DFT results

r²SCAN+rVV10 predicts that I-42d ZnSiAs2(100) on Fd-3m Si(100), fit 2 (remark: this method missed its lab check) has a valence offset (film less substrate) of 0.20 eV and a conduction offset (film less substrate) of 0.78 eV.
r²SCAN with hybrid band edges gives a-Tm$_{0.8}$Ta$_{0.2}$O$_{1.7}$ deposited on 4H-SiC (remark: a learned potential made the glass; 4f levels left out) a hole barrier of 2.32 eV.